Computed values

crystal	system	functional	remark	out-of-plane electric field in the film (negative when opposite to the polarization) [MV/cm]
shorted metal-insulator-metal capacitor with NbN(110) electrodes and a wurtzite AlN(0001) dielectric	8 cation planes thick, rock-salt NbN strained to fit the film, abrupt single-domain model	r2SCAN+rVV10	not checked against measurements	-4.3
a shorted capacitor of wurtzite Al0.67Sc0.33N (0001) between Ti-ended TiN(111) electrodes	8 cation planes thick, ordered alloy with zigzag chains of the rarer cation, rock-salt TiN strained to fit the film, single domain, with 1/3 N added for each outermost cation at its top interface, polarized toward the top interface	r2SCAN+rVV10	not checked against measurements; the electrode is strained by up to 5.6%	5.6